First-principles data

Crystal  Case  Theory  Remark  Zinc-67 quadrupolar coupling C_Q [MHz]
reduced-density amorphous InGaZnO<sub>4</sub> (ρ = 5.53 g cm⁻³)  Zn atom (bonded to 3 O and 1 H; to 4 O without the defect; 1.71 Å from the defect) at interstitial H (charge -1; as H on metal; nearest metals Zn at 1.6 Å, Zn at 1.7 Å, Zn at 2.5 Å, Zn at 2.9 Å and Zn at 3.1 Å)  LAK on r²SCAN geometries  such values missed their lab check; a learned potential made the glass; usually not the lowest form at this charge; includes a lasting rearrangement of the glass  14.4